Calculations on Ag2SbTe2Se (space group Cmc21) with r2SCAN+rVV10 yield a theoretical E_gap with SO coupling of 0.00 eV.

Calculations on orthorhombic AlAuNi₂ (space group Pmmn, no. 59) with r2SCAN meta-GGA yield a density of electronic states at εF of 0.41 per eV per atom.

With r2SCAN meta-GGA, we obtain for CsKNpO4 (space group I4mm) an electron effective mass of 2.30 m₀.

Calculations on rhombohedral MgMnN₂ (space group R3̄m, no. 166) with r2SCAN meta-GGA yield an electron density-of-states effective mass of 4.1 m₀, an effective DOS Nc (T = 300 K) of 2e+20 cm⁻³, a ΔE to next CB (same spin) of 0.11 eV, an effective mass (holes) of 1.2 m₀, a hole density-of-states effective mass of 1.6 m₀ and a valence-band effective DOS at room temperature of 5.3e+19 cm⁻³.

Calculations on cubic Ba₂NbO₆Y (space group Pn3̄, no. 201) with r2SCAN meta-GGA yield a shortest Nb–O bond length of 2.00 angstrom, a shortest Y–O bond length of 2.24 angstrom and a shortest Ba–O bond length of 2.95 angstrom.

With r2SCAN meta-GGA, we obtain for Y5ZrIr6 (space group Immm) a Fermi-level density of states g(EF) in the presence of SOC of 0.37 per eV per atom and a cohesive energy with SOC of 6.21 eV per atom.

Calculations on Y4SiTeS2 (space group P2/m) with HSE06 hybrid DFT yield a theoretical E_gap with SO coupling of 0.00 eV.

Calculations on monoclinic Li₅Mn₂NiO₈ (space group C2/m, no. 12) with r2SCAN+U yield a shortest Mn–O bond length of 1.90 angstrom, a shortest Ni–O bond length of 1.90 angstrom and a shortest Li–O bond length of 1.99 angstrom.